Calculated properties

DFT (r2SCAN) predicts that a neutral copper-site vacancy (site 1 of 4) in InCu3Ag (space group P-1, #2) (supercell of 30 atoms) has an average DOS within approximately ±0.4 eV of the Fermi level of 0.295 states/eV per atom.

DFT (r2SCAN) predicts that a titanium-on-vanadium substitution in Pd6VTa (space group P4/mmm, #123) (substitution level 1/4) has an average DOS within approximately ±0.4 eV of the Fermi level of 0.510 states/eV per atom, a net spin magnetisation per cell of 7.977 Bohr magnetons and a highest spin moment of any atom of 2.251 Bohr magnetons.

DFT (PBEsol) predicts that a neutral cobalt-on-silicon antisite defect in Co5Fe2Si (space group Pbam, #55) (supercell of 32 atoms) has an average DOS within approximately ±0.4 eV of the Fermi level of 0.934 states/eV per atom, a near-E_F spin polarization of -21.85 %, a net spin magnetisation per cell of 46.64 Bohr magnetons and a highest spin moment of any atom of 2.584 Bohr magnetons.

LAK gives Sn2Si5C4Ge3 (space group P1, #1) an average DOS within approximately ±0.4 eV of the Fermi level of 0.097 states/eV per atom.

hybrid DFT (HSE06) gives ScHf3N2 (space group P-3m1) an average DOS within approximately ±0.4 eV of the Fermi level of 0.519 states/eV per atom.

HISS gives Ir substituting for Ti in 1T-TiTe2 (space group P-3m1) (1 in 9) an average DOS within approximately ±0.4 eV of the Fermi level of 0.157 states/eV per atom.

hybrid DFT (HSE06) predicts that Pd substituting for Cu (6-fold site) in ScCu5 (space group P6/mmm) (10% Pd) has an average DOS within approximately ±0.4 eV of the Fermi level of 0.394 states/eV per atom.

EV93 predicts that RuTiZr2N4 (space group P21/m, #11) has an average DOS within approximately ±0.4 eV of the Fermi level of 0.268 states/eV per atom.

DFT (r2SCAN) gives a neutral Ca-on-La antisite in CaLaPt4 (space group F-43m) (24-atom cell) an average DOS within approximately ±0.4 eV of the Fermi level of 0.583 states/eV per atom.

DFT (PBEsol) gives a neutral H interstitial in Hf2Ge (space group P-62m) (27-atom cell) an average DOS within approximately ±0.4 eV of the Fermi level of 0.437 states/eV per atom.

HSEsol predicts that a silicon-on-tin substitution in delta-SnAu (space group P63/mmc, #194) (with 4.17% silicon) (remark: doubtful) has an average DOS within approximately ±0.4 eV of the Fermi level of 0.351 states/eV per atom.

DFT (r2SCAN) gives a neutral gold-site vacancy in In4CuAu (space group P4/mmm, #123) (supercell of 24 atoms) an average DOS within approximately ±0.4 eV of the Fermi level of 0.341 states/eV per atom.

r2SCAN+rVV10 predicts that neutral nitrogen in an interstitial position in Pt2IrZr (space group P4/mmm, #123) (supercell of 32 atoms) has an average DOS within approximately ±0.4 eV of the Fermi level of 0.465 states/eV per atom.

DFT (PBEsol) gives a hafnium-on-yttrium substitution in Sn9Y2Mg (space group P4/mmm, #123) (substitution level 1/4) an average DOS within approximately ±0.4 eV of the Fermi level of 0.479 states/eV per atom.

OFR2 predicts that Te substituting for Br in Cs2TaBrI5 (space group I4mm) (1 in 4) has an average DOS within approximately ±0.4 eV of the Fermi level of 0.679 states/eV per atom.

optB88-vdW predicts that an aluminum-on-silicon substitution in Ag2SrGeSi (space group I4mm, #107) (substitution level 1/5) has an average DOS within approximately ±0.4 eV of the Fermi level of 0.339 states/eV per atom.

hybrid DFT (HSE06) gives a cadmium-on-silver substitution in AgZr3 (space group Pm-3n, #223) (substitution level 1/8) an average DOS within approximately ±0.4 eV of the Fermi level of 0.810 states/eV per atom.

r2SCAN+rVV10 gives a germanium-on-aluminum substitution (site 2 of 2) in ordered CoGa0.25Al0.75 (space group Pmmm, #47) (substitution level 1/12) an average DOS within approximately ±0.4 eV of the Fermi level of 0.555 states/eV per atom.

AM05 gives AuMgBa (space group P-62m, #189) an average DOS within approximately ±0.4 eV of the Fermi level of 0.677 states/eV per atom.

SG4 gives a neutral gallium-on-zinc antisite defect in Ga6ZnCa2 (space group C2/m, #12) (supercell of 36 atoms) an average DOS within approximately ±0.4 eV of the Fermi level of 0.340 states/eV per atom.

MGGAC predicts that an iodine-on-selenium substitution (4-fold site) in CuMgBaSe3 (space group Cmcm, #63) (substitution level 1/18) has an average DOS within approximately ±0.4 eV of the Fermi level of 0.672 states/eV per atom.

MGGAC gives a strontium-on-lanthanum substitution in Ru2YLaSi2 (space group P4mm, #99) (with 12.5% strontium) an average DOS within approximately ±0.4 eV of the Fermi level of 0.588 states/eV per atom.

HISS predicts that a neutral Ge interstitial in Y8Ge3PS4 (space group R-3m) (32-atom cell) has an average DOS within approximately ±0.4 eV of the Fermi level of 0.181 states/eV per atom.

hybrid DFT (HSE06) gives a neutral Nb vacancy in NbMoN2 (space group Pmma) (32-atom cell) an average DOS within approximately ±0.4 eV of the Fermi level of 0.329 states/eV per atom.